According to DFT (r2SCAN), rhombohedral InFrSe2 [R-3m] has a ΔHf of -1.0 eV atom⁻¹.
According to DFT-PBEsol, orthorhombic Al2GaInSb4 [Amm2] has a bulk elastic modulus of 50 GPa.